DFT results

Compound  Symmetry  System  Method  Remark  Result
pseudomorphic Ir/Al(100)  -  1 monolayer  r²SCAN+rVV10  -  work function 5.17 eV; shortest distance from the first layer to substrate Al 2.46 Å; magnitude of the top layer's Hirshfeld spin moment per atom 0.00 μB; top layer's d-band centre relative to the Fermi level -1.70 eV
elementary step N(CH3)3* + * → CH3N(CH2)CH3* + H* on Ni(111)  -  -  optB88-vdW//rev-vdW-DF2  the same calculation in rev-vdW-DF2 missed its lab check  activation barrier from the adsorbed reactant 0.92 eV; energy of the transition state relative to the gas-phase reactant -0.29 eV
gaseous BBr3(py)  -  name: tribromo(pyridine)boron  binary-encounter-Bethe (BEB) theory on Hartree-Fock orbitals with an ωB97M-V threshold  not checked against measurements  peak total electron-impact ionization cross section 25.1 Å²; electron energy at the peak of the ionization cross section 68 eV
Si3Ge (P-4m2) with a substitutional As concentration of 2.5×10²⁰/cm³ (2.08% of Ge lattice sites)  -  non-SOC calculation, ordered alloy host at its undoped r2SCAN lattice constants, periodic neutral impurity array  DFT-r2SCAN  not checked against measurements  band velocity relative to the undoped band's (corrected for the array's band folding, at the Fermi surface) 1; spectral weight kept by the unfolded band (at the Fermi surface) 94 %; share of the band on As (at the Fermi surface) 3.2 %; share of the band on the replaced atom before doping (at the Fermi surface) 0.9 %
reaction CHCHC(O)CHC* + O* → CCHC(O)CHC* + OH* on the Ru(0001) surface  -  -  rev-vdW-DF2  -  C-H distance in the transition state (breaking bond) 1.50 Å; H-O distance in the transition state (forming bond) 1.28 Å; magnitude of the transition state's imaginary frequency (rigid slab) 1634 cm-1; net Bader charge on the adsorbate in the transition state -1.95 e; zero-point correction to the forward barrier -0.14 eV
amorphous oxide of Ga and Zn in the atomic ratio 5:1  -  Zn atom (bonded to 5 O at 1.96 to 2.12 Å), defect-free, melt-quenched sample 1  DFT-r2SCAN  such values missed their lab check; a learned potential made the glass  quadrupole coupling C_Q of ⁶⁷Zn 27.8 MHz; field-gradient asymmetry η 0.24
antipolar orthorhombic (Pbca) ZrO2 with Ca on 3.12% of the cation sites and compensating vacancies on 1.56% of the O sites  -  clamped to the polar phase's (001) plane at -1% biaxial strain, in its own lowest orientation, one quasi-random Zr31CaO63 cell  r²SCAN+rVV10  -  volume per cation site 33.56 Å³; mean in-plane stress (positive if tensile) -3.1 GPa
gas-phase dissociative electron attachment e⁻ + Si(OEt)4 → Si(OEt)3⁻ + OEt  -  -  PBE0-D3(BJ)//ωB97X-D3(BJ)  not checked against measurements; a structure keeps a stray imaginary mode  thermochemical threshold energy at 0 K 3.67 eV
p(2×2) asymmetric-dimer reconstruction of clean Si(100)  -  N atom (bonded to 2 C and Zr, and to Si of the surface; one of 2 alike) of intact adsorbed ZrCp(NMe2)3, adsorbed at an areal density of 0.85/nm²  r²SCAN ΔSCF on r²SCAN+rVV10 geometries  its lab check passed, but had no case like this; partly dissociated, with a bond stretched by over 18%  core-level N 1s binding energy (from the vacuum level of the adsorbate-free surface, calibrated to one measured line) 404.34 eV
gas-phase EI fragmentation NI3 + e⁻ → [NI2]⁺ + I + 2e⁻  -  -  PBE0-D3(BJ)//ωB97X-D3(BJ)  not checked against measurements; a ground state's spin is unsure  thermochemical threshold energy at 0 K 9.72 eV
Ta2N  P-31m, trigonal  vacancy-assisted Sn migration, occupying the Ta lattice site, associated with a missing Ta atom  optB86b-vdW on r²SCAN geometries  the same calculation in r2SCAN missed its lab check  activation energy of diffusion at a fixed vacancy concentration 3.27 eV
amorphous oxide of In and Ga in the atomic ratio 3:1  -  In atom (bonded to 5 O; to 6 O without the defect; 2.64 Å from the defect) at interstitial H (charge -1; as a hydroxyl; nearest metals In at 2.6 Å, In at 2.6 Å, In at 2.7 Å, Ga at 2.8 Å and Ga at 2.9 Å)  DFT-r2SCAN  not checked against measurements; a learned potential made the glass; it may ionize in a larger cell; metals trap two of the electrons, and in HSE06 such forms are almost never as stable as charge +1; without the cell's charged background, about 0.2 eV higher per unit of positive charge; with the core hole its sign may differ  initial-state In 1s binding-energy shift (relative to its element's mean in the defect-free film) -0.21 eV; initial-state In 1s binding-energy shift (relative to the same atom without the defect) -0.03 eV
gas-phase reaction AlH2F → AlF + H2  -  -  r²SCAN+rVV10//ωB97M-V  the same calculation in ωB97M-V missed its lab check on main-group barriers  activation enthalpy at 298 K (one step) 315.0 kJ/mol
PhSH adsorbed on amorphous HfO2 with 6.7 OH per nm²  -  molecularly adsorbed at 0.84 per nm²  rev-vdW-DF2//r²SCAN+rVV10  not checked against measurements; one small patch, and a learned potential made the glass  adsorption energy (negative if bound) -0.89 eV
Y,Ge-codoped polar orthorhombic (Pca2_1) ZrO2 with Y on 12.5% and Ge on 6.25% of the cation sites and compensating vacancies on 3.12% of the O sites  -  fully relaxed Zr26Y4Ge2O62 supercell, one special quasi-random structure  DFT-r2SCAN  not checked against measurements; the polar phase is strongly distorted  Hill bulk modulus 183 GPa; Hill shear modulus 80 GPa
self-trapped holes (a peroxide at charge +2) in amorphous Ga-Zn oxide (Ga:Zn = 1:2)  -  on atoms within a few Å of an O site at the top of the valence band, originally bonded to Zn at 1.81 Å, Zn at 1.89 Å, Zn at 1.89 Å, Fermi level at the conduction band minimum, against the perfect film  DD-PBE0  a learned potential made the glass; not checked against measurements, and a related check on crystals missed; one site in one model  formation energy (charge +2) 5.08 eV
3C-SiC  F-43m  I on C's site, charge +3, no free-carrier scattering, 1e20 defects/cm³  r²SCAN + T-matrix and Boltzmann transport  this method missed its lab check on dopants that give free carriers; the defect's scattering is probably a little low  mean phonon-defect scattering rate (2 THz) 1.9 ns⁻¹; mean phonon-defect scattering rate (3 THz) 28 ns⁻¹; mean phonon-defect scattering rate (4 THz) 740 ns⁻¹; mean phonon-defect scattering rate (6 THz) 83 ns⁻¹; mean phonon-defect scattering rate (8 THz) 130 ns⁻¹; mean phonon-defect scattering rate (12 THz) 150 ns⁻¹
gas-phase ion-pair formation e⁻ + Si(NMe2)2(OH) → Si(NMe2)(OH)⁺ + NMe2⁻ + e⁻  -  -  ωB97M-V//ωB97X-D3(BJ)  not checked against measurements  thermochemical threshold energy at 0 K 9.56 eV
η-phase (Nb3Ni2Si)  -  relaxed using the r2SCAN functional  r²SCAN + spin-orbit coupling + Boltzmann transport with a constant mean free path  not checked against measurements  transverse orbital magnetoresistance Δρ/ρ (averaged over three axes, with field times mean free path at 100 T nm) 5.3 %; transverse orbital magnetoresistance Δρ/ρ (averaged over three axes, with field times mean free path at 1000 T nm) 100 %; longitudinal orbital magnetoresistance Δρ/ρ (averaged over three axes, with field times mean free path at 100 T nm) 3.1 %; longitudinal orbital magnetoresistance Δρ/ρ (averaged over three axes, with field times mean free path at 1000 T nm) 36 %
amorphous In–Ge mixed oxide, In:Ge = 5:1 in at.%  -  -  DFT-r2SCAN  a learned potential made the glass; not checked against measurements  mean Bader charge of In 1.95 e; mean Bader charge of Ge 2.46 e; mean Bader charge of O -1.29 e
P6₃mc phase of ZnO with 1.39% of its zinc atoms replaced by indium (5.9×10²⁰ cm⁻³)  -  periodic dopants in charge state q = 0, undoped lattice parameters from r2SCAN, w/o SOC  LAK on r²SCAN geometries  not checked against measurements  Fermi level above the conduction band edge (undoped host with as many electrons in rigid bands) 0.835 eV; density of states at the Fermi level (undoped host with as many electrons in rigid bands) 1.4e+21 per eV per cm³
Hf2Si  I4/mcm  Si vacancy  RPBE  the same calculation in r2SCAN missed its lab check on diffusion in compounds  effective formation energy (stoichiometric crystal at 300 °C) 2.45 eV
non-crystalline Si3N4 with 4.3 surface NH2 and 4.3 surface NH per square nanometer  -  MoO2Cl2 adsorbed on a full inhibitor layer of butyltrihydroxysilane (bound by Si(nBu)(OH)3 + NH2* → SiC4H11O3* + NH3; 3.4 per nm²), less one molecule per cell,, 1.16 nm² surface unit cell, gas-phase pressure of 10 Pa  transition-state theory on optB88-vdW//r²SCAN+rVV10  not checked against measurements; one patch of a glass that a learned potential made; the reference layer relaxed to a lower form; the slab has a lower form; with estimated vibrations  log10 of the equilibrium fractional coverage by the intact molecule, ignoring reactions (400 °C) -4.1
gas-phase reaction InH2(vinyl) → InH + C2H4  -  -  r²SCAN-D4//PBE0-D3(BJ)  not checked against measurements  activation enthalpy at 298 K (one step) 199.9 kJ/mol
rutile TiO2 with 2 Al for Ti and 2 Sb for Ti in 8 formula units  -  lowest arrangement found, stress-free, space group Cmmm, the ideal rutile cell's axes a ≤ b, single domain at 0 K and fixed strain  DFT (LDA)  the same calculation in r2SCAN+rVV10 missed its lab check; undoped rutile TiO2 comes out much too soft  mean static permittivity 38.5; static permittivity along a 22.8; static permittivity along b 22.8; static permittivity along c 69.9
bixbyite In2O3  -  F at the O position complexed with N at the O position, charge 0, C1 symmetry, atom: the defect's F, with 4 In and 2 O as neighbours  DFT-r2SCAN  -  on-site force constant (stiffest axis, with all other atoms held) 9.71 eV/Å²; on-site force constant (middle axis, with all other atoms held) 4.91 eV/Å²; on-site force constant (softest axis, with all other atoms held) 3.67 eV/Å²
amorphous Al2O3 with 7.2 OH/nm²  -  reaction GeH4 → GeH3* + H*, 1.11 nm² surface unit cell  HSE06-D3(BJ)//r²SCAN+rVV10  not checked against measurements; one patch of a glass that a learned potential made; the slab has a lower form  reaction energy (from the separated reactants to the adsorbed products) 0.79 eV
the aqueous cleavage of the Si-N bond of Si(OH)2F-NHSiH3 (a cluster model of silicon nitride) by HF2⁻  -  3 further explicit waters, etchant at 1 mol/L, associative path  DLPNO-CCSD(T)/CBS//B3LYP-D4 plus ωB97M-V/SMD solvation  this method missed its lab check  Gibbs energy of the reactant complex relative to the separated reactants (25 °C) 11.8 kJ/mol; Gibbs energy of the first transition state relative to the separated reactants (Si-F forms and H transfer, 25 °C) 47.3 kJ/mol; Gibbs energy of the first intermediate relative to the separated reactants (adduct, 25 °C) 7.2 kJ/mol; Gibbs energy of the second transition state relative to the separated reactants (2 H transfers, 25 °C) 37.7 kJ/mol; Gibbs energy of the second intermediate relative to the separated reactants (adduct, 25 °C) -8.1 kJ/mol; Gibbs energy of the third transition state relative to the separated reactants (Si-N breaks, 25 °C) -4.5 kJ/mol
OH-terminated α-cristobalite SiO2(101) with 4.9 single Si-OH groups per nm²  -  band of the bend of OH bonded to Hf (mixed with the torsion of OH bonded to Si; one mode per cell) at the reacting site after the step O-HfCl3* + H2O → O-HfCl2(OH)* + HCl (earlier: HfCl4 binds at O-H and loses Cl as HCl), 1.6 nm² supercell  DFT-PBEsol  not checked against measurements; the product may have lower forms; rough, from few k-points  infrared intensity (per cell, summed over both in-plane directions) 160 km/mol
N at the Σ13 (320) symmetric tilt grain boundary about [001] in fcc Cu  -  1 solute atom per 0.69 nm²  DFT-PBEsol  only its sign in r2SCAN was checked against measurements  Rice-Wang change in the work of separation per solute atom (negative if embrittling) (solute at its most stable site on either fracture surface) -0.47 eV
gaseous Pd(OH)⁺  -  triplet, cation of: hydroxopalladium  ωB97X-D3(BJ)  -  zero-point energy 0.307 eV
NbAs  I4_1md, tetragonal  free-standing (001) nanofilm (thickness 1.18 nm), 8-atomic-layer slab, asymmetrically terminated with niobium on top, at 300 K, conduction along the high-conductance in-plane <100> axis  PBEsol on rescaled r²SCAN geometries  not checked against measurements  ballistic conductance per width 6.17 G₀/nm; ballistic conductance per cross-sectional area 0.409 ×10¹⁵ S/m²; ratio to the bulk's ballistic conductance per area 7.53; ratio to the bulk's conductivity (at the same constant relaxation time) 4.22; share of the ballistic conductance in the majority spin channel 53 %